With LAK on r²SCAN geometries, we obtain for a Ga atom (bonded to 4 O; 3.23 Å from the defect) at an O vacancy holding one H (charge -1; as H on metal; the missing O was bonded to 2 In and 2 Zn; nearest metals Zn at 1.7 Å, Zn at 1.9 Å, In at 2.7 Å, In at 2.7 Å and Ga at 3.2 Å) in amorphous InGaZnO4 quenched at 270 K/ps (remark: such values missed their lab check; a learned potential made the glass; metals trap two of the electrons, and in HSE06 such forms are almost never as stable as charge +1; includes a lasting rearrangement of the glass) a quadrupole coupling C_Q of ⁷¹Ga of 26.3 MHz.
With r²SCAN, we obtain for a Ga atom (neighbours O at 1.83, 1.86 and 1.87 Å; H at 1.55 Å; nearest metal Ga at 3.04 Å; 1.55 Å from the defect) at an O vacancy holding one H (charge -1; as H on metal; the missing O was bonded to 3 Ga; nearest metals Ga at 1.3 Å, Ga at 1.6 Å, Ga at 2.6 Å, Ga at 3.5 Å and Ga at 3.5 Å) in amorphous Ga2O3 (remark: such values missed their lab check; a learned potential made the glass; metals trap two of the electrons, and in HSE06 such forms are almost never as stable as charge +1) a quadrupole coupling C_Q of ⁷¹Ga of 15.1 MHz and a field-gradient asymmetry η of 0.88.
With LAK on r²SCAN geometries, we obtain for a Ga atom (bonded to 3 O; to 4 O without the defect; 3.10 Å from the defect) at interstitial H (charge -1; as a hydroxyl; nearest metals Zn at 2.5 Å, In at 2.7 Å, Zn at 2.7 Å, In at 3.0 Å and Ga at 3.1 Å) in amorphous oxide with a metal composition of In:Ga:Zn = 2:2:1 (remark: such values missed their lab check; a learned potential made the glass; metals trap two of the electrons, and in HSE06 such forms are almost never as stable as charge +1) a quadrupole coupling C_Q of ⁷¹Ga of 19.5 MHz.
Calculations on a Ga atom (bonded to 4 O; 2.35 Å from the defect) at an O vacancy (charge +2; the missing O was bonded to 1 In and 2 Ga; nearest metals Ga at 2.3 Å, Ga at 2.3 Å, Ga at 2.6 Å, Ga at 2.8 Å and In at 3.1 Å) in indium gallium oxide (amorphous, 1 In per 1 Ga) with HSE06 on r²SCAN geometries (remark: such values missed their lab check; a learned potential made the glass) yield a quadrupole coupling C_Q of ⁷¹Ga of 14.0 MHz.
Calculations on a Ga atom (bonded to 5 O at 1.85 to 2.24 Å) in amorphous In-Ga-Zn oxide (In:Ga:Zn = 1:3:2) (defect-free, quenched sample 2) with r²SCAN (remark: such values missed their lab check; a learned potential made the glass) yield a quadrupole coupling C_Q of ⁷¹Ga of -16.6 MHz and a field-gradient asymmetry η of 0.78.